Computed values

[r²SCAN] rhombohedral InGaPAs [R3m, no. 160], using the InGaPSb cell parameters (remark: doubtful: the gap is so narrow that the bands may be crossed or inverted): calculated lowest direct bandgap = 0.090 eV
[GGA-PBE] tetragonal GaInN₂ [P4/mmm, no. 123], P = 3 GPa (remark: doubtful): electronic density of states near the Fermi level (within about 0.2 eV) = 0.109 states/eV per atom
[MACE-MPA-0 (machine-learned potential)] cubic BaSrZrTiO₆ [F4̄3m, no. 216]: B_0 = 158 GPa
[GGA-PBEsol] hexagonal TaNbCN [P6̄m2, no. 187]: electronic density of states near the Fermi level (within about 0.2 eV) = 0.491 states/eV per atom
[HSE03] trigonal In₂AlAs₃ [P3m1, no. 156], -3% [11̄00] uniaxial strain, lateral dimensions fixed: calculated bandgap energy = 0.9 eV
[GGA-PBEsol] tin dichloride, two-dimensional structure: average two-dimensional elastic modulus E_2D = 15.79 N/m
[GGA-PBEsol] Zr₂P₂ClBr, two-dimensional structure, biaxially strained in plane by +2%: directionally averaged hole effective mass (harmonic mean) = 0.606 m_0, strain energy E_s = 2.551 meV atom⁻¹, mean normal membrane stress (tension positive) = 1.269 N/m
[GGA-PBE] monoclinic lanthanum lutetium oxide [C2/m, no. 12], +1.5% uniaxial deformation along [010]: a-axis length = 13.33 Å, lattice parameter b = 3.898 Å, length of lattice vector c = 6.387 Å, density = 8.054 g cm⁻³, mean distance to the closest neighbouring atom = 2.250 Å, shortest Lu nearest-neighbour distance = 2.108 Å